When the (010) surface of YScInN3 in Imm2 (9.5 Å film) is calculated with PBEsol (remark: doubtful: it includes the strain energy of another functional's geometry), the γ$_{surf}$ is 1.13 J/m².

When zirconium diselenide (ZrSe$_2$) in P6$_3$/mmc is calculated with LDA (remark: doubtful: it includes the strain energy of another functional's geometry), the ΔE$_f$ is -1.20 eV per atom.

We ran PBE on the (100) facet of Ti$_5$NbN$_6$ in C2/m (4.5 Å film) (remark: doubtful) and found that its density of states within about 0.2 eV of the Fermi energy is 0.519 states/eV per atom.

When the (001) facet of epsilon-FeSi-type nickel monosilicide (9.0 Å film) is calculated with WC, the WF is 4.79 eV. As measured, NiSi (Pnma) has a work function of 4.82 eV.

When GeSb$_2$S$_2$Te$_2$ in R3m is calculated with HSE06, the calculated band gap is 1.01 eV.

When a C atom occupying a P lattice site (C$_\text{P}$) (site 3 of 3) in ordered GaP$_{0.5}$As$_{0.5}$ in C2 (1 in 9) is calculated with PBEsol (remark: doubtful: it includes the strain energy of another functional's geometry), the ΔE$_{sub}$ is 2.62 eV.

When LiCrPBr in P3m1 is calculated with PBE, the directional harmonic mean hole mass ⟨1/m$_h$*⟩⁻¹ is 1.193 m_0 and the maximum atom-resolved spin moment is 2.760 Bohr magnetons.

We ran HSE06@PBE on the (110) surface of ZrGeTe4 in Cmc21 (7.7 Å film) and found that its ionization potential is 5.08 eV.